DFT results

| compound | symmetry | system | method | remark | enthalpy of formation [eV per atom] | experiment |
|---|---|---|---|---|---|---|
| Pb₂SSe | C2/m | - | revPBE | - | -0.64 | - |
| CrGe2Se3 | Immm | - | DFT-LDA | doubtful: it includes the strain energy of another functional's geometry | -0.19 | - |
| 2H-SiC | P63mc | started as wurtzite | DFT (PBEsol) | doubtful: it includes the strain energy of another functional's geometry | -0.27 | SiC (phase not stated): formation enthalpy = -15 kcal/mol (298 K) |
| NbHfSr₂O₆ | P4/mmm | - | SevenNet-l3i5 (machine-learned potential) | - | -3.02 | - |
| CrMo₂WN₄ | P3m1 | - | DFT (PBE) | doubtful | -0.39 | - |
| GaAlSc₂As₄ | P4/mmm | - | DFT (PBE) | - | -0.67 | - |
| Al₅W₂Ta₃ | P4/mmm | - | WC | - | -0.09 | - |
| PdBaS₂ | Imma | - | DFT (PBE) | doubtful: it includes the strain energy of another functional's geometry | -1.12 | - |
| Al₃In₃AsSb₅ | P3m1 | - | PET-MAD-S 1.6 (machine-learned potential) | - | -0.25 | - |
| Zn₃MgS₄ | P3m1 | - | SevenNet-l3i5 (machine-learned potential) | - | -0.96 | - |
| SnCdCs₂Br₅Cl | Amm2 | - | PBE+D3 | - | -1.76 | - |
| Sn₂PdAg₅ | Pmm2 | - | vdW-DF | - | -0.04 | - |
| PtIrSi₂ | Pmn2₁ | - | LAK | doubtful: it includes the strain energy of another functional's geometry | -0.71 | - |
| α-SbO₂ | - | - | MACE-MPA-0 (machine-learned potential) | - | -1.56 | formation enthalpy = -907.5 kJ/mol for Sb2O4 (cervantite, 298.15 K) |
| GeHfO₄ | P2₁/c | - | r2SCAN meta-GGA | - | -2.71 | - |
| PbCu₂MgTe₄ | I-4 | - | DFT (PBEsol) | doubtful: it includes the strain energy of another functional's geometry | -0.21 | - |
| Zn6SSe5 | P3m1 | - | LAK | doubtful: it includes the strain energy of another functional's geometry | -0.93 | - |
| TiPdNi2Si8 | Cmmm | - | DFT (PBEsol) | - | -0.33 | - |
| V₃In₃N₈ | P-6 | - | PET-OMat-S (machine-learned potential) | - | -0.23 | - |
| HfVO4 | P-4m2 | - | DFT (PBEsol) | - | -2.87 | - |
| Ga₃P₂As | I-4m2 | - | DFT (PBE) | - | -0.38 | - |
| H₂O | P4₂nm | - | DFT-LDA | - | -1.33 | H2O (ice, P63/mmc): formation enthalpy = -292.72 kJ/mol (298 K) |
| Al₂BiLaO₆ | P-3m1 | - | DFT (PBE) | - | -2.51 | - |
| ZnPb₃S₂Se₂ | Cm | - | r2SCAN meta-GGA | - | -0.59 | - |
| WTaN₂ | Pmm2 | - | MACE-MPA-0 (machine-learned potential) | - | -0.65 | - |
| Cr₈Co₃MgO₁₆ | P-4m2 | - | PBE+U | - | -2.26 | - |
| sillimanite (Al₂SiO₅) | - | - | DFT-LDA | doubtful: it includes the strain energy of another functional's geometry | -3.31 | formation enthalpy = -2587.8 kJ/mol (sillimanite, 298 K) |
| CsSrF3 | Pm-3m | - | DFT (PBEsol) | - | -3.42 | - |
| W₅CrRb₂O₁₈ | Cmmm | - | PBE+U | - | -2.22 | - |
| Ge₂Mn₂O₅ | P-3m1 | - | DFT-LDA | doubtful: it includes the strain energy of another functional's geometry | -1.47 | - |
| Nb3AlN4 | Pm-3m | - | revPBE | doubtful: it includes the strain energy of another functional's geometry | -0.69 | - |
| Cd₃ZnO₄ | Pm-3m | - | DFT-LDA | doubtful: it includes the strain energy of another functional's geometry | -1.20 | - |